{"formula": "TlPo", "sg": "Fm3̄m", "xc": "DFT (PBEsol)", "magnetic moment [μB/atom]": 0.0}
{"formula": "strontium iron ruthenium oxide (Sr₂FeRuO₄)", "sg": "I4/mmm", "xc": "hybrid DFT (HSE06)", "calculated smallest direct band-gap energy Eg,dir [eV]": 1.31}
{"formula": "palladium(II) oxide chloride", "sg": "I4₁/amd", "xc": "DFT (r2SCAN)", "ΔHf [eV/atom]": -0.6}
{"formula": "GaCsSe₂-mC16", "xc": "r2SCAN+rVV10", "lowest zone-centre optical mode frequency [cm-1]": 30, "highest zone-centre vibrational frequency including the LO shift [cm-1]": 290}
{"formula": "intermetallic ThPtAu", "sg": "P6̄m2", "xc": "DFT (r2SCAN)", "ΔHf [eV/atom]": -0.9}
{"formula": "LaO(OH)", "sg": "Pmn21", "xc": "DFT (r2SCAN)", "maximum longitudinal piezoelectric stress coefficient [C m⁻²]": 0.46, "largest d33 over all crystal orientations [pC/N]": 5.3, "largest g33 over all crystal orientations [mV m/N]": 35.7, "largest shear component of the piezoelectric tensor dij [pC/N]": 13.5, "hydrostatic piezoelectric charge coefficient [pC/N]": 3.2, "highest piezoelectric coupling k² for thickness-longitudinal vibration [%]": 0.9}
{"formula": "intermetallic LiMgSn₄", "sg": "P4/mmm", "xc": "PBEsol, harmonic", "lowest Γ-point optical phonon frequency (PBEsol, negative if imaginary) [cm-1]": 23, "highest zone-centre vibrational frequency in PBEsol neglecting LO–TO splitting [cm-1]": 291, "lowest phonon frequency at cell-doubling q-points (PBEsol, negative if imaginary) [cm-1]": 13, "most negative imaginary-mode wavenumber calculated with the PBEsol functional (0 if none) [cm-1]": 0, "PBEsol highest phonon frequency ω_max [cm-1]": 293, "average phonon frequency (PBEsol) [cm-1]": 111}
{"formula": "silver bismuth mercury iodide (AgBiHgI₆)", "sg": "C2", "xc": "r2SCAN with spin-orbit coupling", "VBM spin splitting (r2SCAN) [meV]": 6, "valence-band-edge Rashba constant calculated with r²SCAN [eV Å]": 0.12, "uniaxial share of the spin texture around the valence band maximum, calculated with r2SCAN [%]": 76, "overall uniaxial spin fraction at the valence band maximum in r²SCAN [%]": 70, "r2SCAN spin splitting at the conduction band minimum [meV]": 279}
{"formula": "LiPF6", "sg": "R-3", "xc": "r2SCAN+rVV10", "magnetic moment [μB/atom]": 0.0}
{"formula": "α-zirconium(II) iodide", "xc": "r2SCAN+rVV10", "effective mass of electrons [m_0]": 1.07}
{"formula": "LiSCN", "sg": "Pmmn", "xc": "r2SCAN+rVV10", "magnetic moment [μB/atom]": 0.0}
{"formula": "rubidium cadmium oxide (Rb₂Cd₃O₄)", "sg": "C2/c", "xc": "DFT (r2SCAN)", "mean atomic volume [Å³/atom]": 19}
{"formula": "LiCrSnSe4", "sg": "P2/m", "xc": "r2SCAN+rVV10", "magnetic moment [μB/atom]": 0.0}
{"formula": "lithium calcium tin sulfide (Li₂CaSnS₄)", "sg": "Pmn2₁", "xc": "PBEsol, for one domain at 0 K", "absolute c-axis piezoelectric strain coefficient d33 [pC/N]": 65.7}
{"formula": "niobium tungsten boride (NbW₂B₄)", "sg": "Immm", "xc": "anisotropic Eliashberg theory in PBEsol", "Tc (aniso. Eliashberg) [K]": 3.5}
{"formula": "TaSeS", "sg": "R3m", "case": "Liᵢ defect", "xc": "DFT (r2SCAN)", "Li–host binding energy for a single guest atom [eV]": 2.03, "insertion voltage for a single Li atom [V]": 2.03, "partial atomic volume of a single added Li atom [Å³]": 10.9, "ΔM_tot of the cell on adding one Li atom [μ_B]": 0.00}
{"formula": "lithium magnesium tin telluride (Li₂MgSnTe₄)", "sg": "I4̄2m", "xc": "DFT (r2SCAN)", "magnetic moment [μB/atom]": 0.0}
{"formula": "intermetallic HfTaMo", "sg": "Imma", "xc": "DFT (PBEsol)", "density [g/cm3]": 13.69, "total DOS at the Fermi energy [per eV per atom]": 0.98}
{"formula": "lithium iron molybdenum oxide (Li₃FeMoO₅)", "sg": "P1", "xc": "derived from harmonic phonons (r2SCAN, with PBEsol+U's Born charges)", "harmonic ρc_v(298 K) from r2SCAN [MJ/(m³·K)]": 3.51}
{"formula": "IrBeB", "sg": "Pmn21", "xc": "DFT (r2SCAN)", "density [g/cm3]": 11.76, "energy above the lowest-energy combination of other phases [meV atom⁻¹]": 119, "atomization energy per atom [eV/atom]": 6.05, "total DOS at the Fermi energy [per eV per atom]": 0.06}
{"formula": "HfOBr₂", "sg": "Immm", "xc": "DFT (r2SCAN)", "mean atomic volume [Å³/atom]": 26}
{"formula": "kalsilite (AlKSiO₄)", "sg": "P6₃", "xc": "DFT (r2SCAN)", "optical dielectric constant": 2.37}
{"formula": "RbMg2Ta3O10", "sg": "P4/mmm", "xc": "hybrid DFT (HSE06)", "ΔHf [eV/atom]": -2.6}
{"formula": "ThGeWO7", "sg": "R3m", "xc": "DFT (r2SCAN)", "remark": "without LO-TO splitting", "highest optical phonon frequency at Γ [cm-1]": 1024}